[PET-MAD-S 1.6 (machine-learned potential)] C4Hf2TaV in R-3m, Ti atom occupying a Hf lattice site (Ti_Hf), site fraction 1/8: substitution energy E_sub = 0.11 eV
[r2SCAN+D3(BJ)-ATM] ScPd in Cmcm, (010) surface, 9.8 Å film: surface energy γ = 1.36 J m-2
[DFT (PBEsol)] N4Nb2TaV in Pmm2, Pb atom occupying a Ta lattice site (Pb_Ta), site fraction 1/4: substitution energy E_sub = 7.62 eV
[WC] Sn4Si2Ge5N in Amm2, far pair: DOS near EF (about ±0.4 eV) = 0.178 states/eV per atom